When SnZrGe2O8 (Imm2) is calculated with mBJ, the calculated direct band gap is 3.527 eV.
We ran r2SCAN on In2Al2N3As (Cmm2) (at 4.5 GPa) and found that its lattice parameter a is 6.762 Å, its unit-cell parameter b is 7.112 Å, its c-axis lattice parameter is 4.961 Å, its mass density is 5.576 g/cc, its mean nearest-neighbour distance is 2.036 Å and its shortest center-to-vertex distance in the N coordination polyhedron is 1.899 Å.
When MgMoN2 (P63/mmc) (at 6 GPa) is calculated with B3PW91, the calculated band gap is 1.77 eV.
We ran r²SCAN+SOC on ReB2-type ruthenium diboride and found that its D(E) averaged from about 0.2 eV below to about 0.2 eV above EF is 0.339 states/eV per atom.
We ran PET-OMat-S (machine-learned potential) on HgNa2GeSSe3 (Cm) and found that its shear modulus (VRH average) is 8.80 GPa, its Hill Young's modulus EH is 23.24 GPa, its highest Γ-point phonon frequency of the simulation cell is 349.7 cm^-1, its Poisson's ratio (Hill) is 0.321, its polycrystalline P-wave velocity is 2.719 km/s and its polycrystalline transverse sound velocity is 1.397 km/s.
We ran BEEF-vdW on ZnCa (Pm-3m) and found that its D(E) averaged from about 0.2 eV below to about 0.2 eV above EF is 0.722 states/eV per atom, its Fermi velocity averaged over the Fermi surface is 6.010 10⁵ m/s, its Drude ħω_p (rms average over x, y and z) is 5.761 eV and its orientationally averaged ρλ figure of merit is 10.89 10⁻¹⁶ Ω m².
When In2V5Nb (I4/mmm) is calculated with LDA, the calculated band gap is 0.00 eV.
When AlAuS2 (R-3m) is calculated with r²SCAN+D3(BJ), the volume per atom is 19.0 Å3/atom.